First-principles data

formula; symmetry; theory; magnetic moment [μB/atom]
CdZnSb2; P212121; r2SCAN+rVV10; 0.00
CdZn2Sb3; P21/c; r²SCAN; 0.00
Fe7Ga; Im-3m; r²SCAN; 2.25
RuY4S3; No. 221; r²SCAN; 0.00